r²SCAN+rVV10 predicts that monolayer GaInTe3 in the α-In2Se3 structure with atomic sequence Te–Ga–Te–In–Te from bottom to top (polar AbBaC arrangement at its own equilibrium lattice, where the polar form has its tetrahedrally coordinated metal below) (remark: not checked against measurements; the gap closes away from the polar form, so it's sensitive to the k-mesh) has an E − E_polar of 10.44 meV per 5-atom cell.
r²SCAN+rVV10 predicts that monolayer AlInSe3 in the α-In2Se3 structure with atomic sequence Se–Al–Se–In–Se from bottom to top (reversed state with the fourfold cation uppermost, in-plane lattice held at the polar value, polar state having the fourfold cation beneath) (remark: not checked against measurements) has an E − E_polar of 193.90 meV per 5-atom cell and an electric potential of the vacuum above relative to the vacuum below of 1.553 V.
LDA predicts that monolayer Ga2Se2Te in the α-In2Se3 structure with atomic sequence Se–Ga–Te–Ga–Se from bottom to top (in a form with sixfold metals and the middle anion off-centre, on the polar form's lattice) (remark: not checked against measurements; rough, as the gap is nearly or fully closed; the gap closes away from the polar form, so it's sensitive to the k-mesh; the polar form is unstable) has an E − E_polar of -1.02 meV per 5-atom cell.
r²SCAN+rVV10 gives an α-In2Se3-type monolayer of GaInSe3 (Se-Ga-Se-In-Se from the bottom) (the polar form is the one with its fourfold metal below, in a form with the polarity reversed, on its own relaxed lattice) (remark: not checked against measurements) an E − E_polar of 451.68 meV per 5-atom cell.
r²SCAN+rVV10 predicts that an α-In2Se3-structured In2O3 single layer (in a form that is polar, but stacked as AbBaC, on the polar form's lattice) (remark: not checked against measurements; the polar form has no barrier to reversal) has an E − E_polar of -3.27 meV per 5-atom cell.
LDA gives an α-In2Se3-structured Al2Se3 single layer (in a form with sixfold metals and the middle anion off-centre, on its own relaxed lattice) (remark: not checked against measurements) an E − E_polar of -12.03 meV per 5-atom cell.
r²SCAN+rVV10 gives an α-In2Se3-structured In2S3 single layer (at -4% biaxial strain, in a form with sixfold metals and the middle anion off-centre, on the polar form's lattice) (remark: not checked against measurements) an E − E_polar of -144.47 meV per 5-atom cell.
r²SCAN+rVV10 gives monolayer Al2Se2Te in the α-In2Se3 structure with atomic sequence Se–Al–Te–Al–Se from bottom to top (in a form that is polar, but stacked as AbBaC, on the polar form's lattice) (remark: not checked against measurements; the gap closes away from the polar form, so it's sensitive to the k-mesh) an E − E_polar of -14.88 meV per 5-atom cell.